DFT results

Calculations on Sr3Rh7B2 [No. 166] with r²SCAN yield a stiffness coefficient c11 of 216 GPa, a stiffness coefficient c12 of 82.2 GPa, a stiffness coefficient c13 of 84.7 GPa, a stiffness coefficient c33 of 207 GPa, a stiffness coefficient c44 of 34.0 GPa and a stiffness coefficient c14 of 3.2 GPa.

Calculations on BaIn2Ga4 [Immm] with r²SCAN yield a stiffness coefficient c11 of 85.6 GPa, a stiffness coefficient c12 of 27.1 GPa, a stiffness coefficient c13 of 27.1 GPa, a stiffness coefficient c22 of 74.5 GPa, a stiffness coefficient c23 of 24.2 GPa and a stiffness coefficient c33 of 123 GPa.

With r2SCAN+rVV10, we obtain for C14H11NO2 [P-1] a stiffness coefficient c24 of 10.7 GPa, a stiffness coefficient c25 of 2.2 GPa, a stiffness coefficient c26 of 1.8 GPa, a stiffness coefficient c34 of 3.8 GPa, a stiffness coefficient c35 of 3.2 GPa and a stiffness coefficient c36 of 4.3 GPa.

With r²SCAN, we obtain for MgIrGa4 [No. 51] a stiffness coefficient c44 of 34.6 GPa, a stiffness coefficient c55 of 49.7 GPa and a stiffness coefficient c66 of 47.7 GPa.

With r2SCAN+rVV10, we obtain for La4SnBiTe2 [P2/m] a stiffness coefficient c11 of 90.7 GPa, a stiffness coefficient c12 of 28.0 GPa, a stiffness coefficient c13 of 41.6 GPa, a stiffness coefficient c22 of 94.8 GPa, a stiffness coefficient c23 of 43.1 GPa and a stiffness coefficient c33 of 80.0 GPa.

With r²SCAN, we obtain for Ca2VPt3Si4 [No. 115] a stiffness coefficient c11 of 184 GPa, a stiffness coefficient c12 of 78.1 GPa, a stiffness coefficient c13 of 111 GPa, a stiffness coefficient c33 of 189 GPa, a stiffness coefficient c44 of 54.1 GPa and a stiffness coefficient c66 of 48.0 GPa.

Calculations on VSiF6 [R-3] with r2SCAN+U yield a stiffness coefficient c15 of -17.9 GPa.

With r2SCAN+rVV10, we obtain for C10H3Br2Cl2IN2 [No. 1] a stiffness coefficient c24 of 0.1 GPa, a stiffness coefficient c25 of -0.3 GPa, a stiffness coefficient c26 of -4.7 GPa, a stiffness coefficient c34 of 0.5 GPa, a stiffness coefficient c35 of 0.5 GPa and a stiffness coefficient c36 of -0.3 GPa.